First-principles data

formula & symmetry & case & functional & remark & base-10 logarithm of the number of vacancies per host atom needed to bind half of the bromine atoms at 100 °C & base-10 logarithm of the number of vacancies per host atom needed to bind half of the bromine atoms at 400 °C & base-10 logarithm of the number of vacancies per host atom needed to bind half of the bromine atoms at 800 °C \\
\hline
cubic AlCo & Pm-3m, no. 221 & V_Co–Br complex & r2SCAN+rVV10 on rescaled r2SCAN geometries & not checked against measurements; run without spin, though r2SCAN would give the crystal moments; the small cell strains the interstitial, raising its energy & -74.5 & -41.3 & -25.9 \\